Crystal; Space group; System; Functional; Remark; Result; lab value
InGaAlAs3; P3m1; (11-20) surface, 6.2 Å film; r²SCAN; -; surface energy per unit area 0.71 J m-2; -
rhombohedral Ti₂GaC; R3̄m, #166; -; r2SCAN+SOC; -; ΔEf -0.86 eV/atom; -
hexagonal MgAg₃; P6₃/mmc, #194; (0001) surface plane, 4.7 Å thin film; HSE06; doubtful: it includes the strain energy of another functional's geometry; surface energy per unit area 0.77 J m-2; -
Na5InO4; Pmmn; (010) surface, 11.4 Å film; HISS; doubtful: it includes the strain energy of another functional's geometry; surface energy per unit area 0.76 J m-2; -
Mn2AuN; R-3m; -; HISS; -; calculated energy band gap 0.00 eV; -
monoclinic AgVF₆; C2/m, #12; -; HSE06; doubtful; me* 3.61 m₀; -
monoclinic La₂Pt₂Ga₃Ge₃; C2, #5; -; r²SCAN; -; "average distance between Ga and its 4 nearest neighbours 2.605 Å; average distance between Ge and its 4 nearest neighbours 2.585 Å"; -
HgSe; Pmmn; (100) surface, 4.3 Å film; HSE06; -; calculated energy band gap 2.09 eV; bulk HgSe (F-43m): band gap 0.0 eV (zero-gap material)
orthorhombic MgZnAl₄O₈; Amm2, #38; -; SevenNet-0+D3(BJ) (machine-learned potential); -; "G_VRH 94.41 GPa; isotropic Young's modulus in the Voigt–Reuss–Hill (VRH) scheme 245.6 GPa; ω_max(Γ) of the simulation cell 747.4 1/cm; formation energy referenced to the Cmcm phases of MgAl₂O₄ and ZnAl₂O₄ -2.396 meV atom⁻¹; Poisson's ratio (Voigt–Reuss–Hill average) 0.301; polycrystalline P-wave velocity 8.630 km/s"; -
monoclinic Pb₃TiO₅; P2₁, #4; Ag_Pb (site 2 of 3), 16.7% Ag-doped; PBEsol; doubtful: it relaxed to a cell whose proportions differ from the given one's by over 8%; "total spin magnetic moment of the cell 1 μ_B; maximum site-projected spin moment 0.393 μ_B"; -
monoclinic In₅S₇; C2/m, #12; V_S⁰ (site 1 of 4), supercell of 36 atoms, under sulfur-rich conditions; HSE06; doubtful: it includes the strain energy of another functional's geometry; energy of formation 1.93 eV; -
Nb7Ru6B8; P6/m; Ga substituting for B (6-fold site), 1 in 16; MACE-MPA-0 (machine-learned potential); -; substitution energy 1.54 eV; -
monoclinic Y₃Pt₈Cu; Cm, #8; Cu_Pt⁰ (site 1 of 4), pure-element reservoirs, 36-atom supercell; r²SCAN; doubtful: it includes the strain energy of another functional's geometry; energy of formation 0.47 eV; -
monoclinic InGaAsSb; Cm, #8; (010) surface plane, 8.6 Å thin film; PBEsol; -; surface energy per unit area 0.47 J m-2; -
La3NbO7; Cmcm; neutral Nb vacancy, 44-atom cell; HSE06; -; "calculated largest eigenvalue gap in the neighborhood of the Fermi level 2.065 eV; calculated HOMO-LUMO gap 0.000 eV; total spin magnetic moment of the cell 5 μ_B; maximum site-projected spin moment 0.877 μ_B"; undoped La3NbO7 (phase not stated): band gap 3.9 eV (powder)
FeSc2Ge2; Immm; -; PBEsol; -; "density of states within about 0.4 eV of the Fermi energy 0.783 states/eV per atom; spin polarization near the Fermi level -2.78 %; maximum site-projected spin moment 0.466 μ_B"; -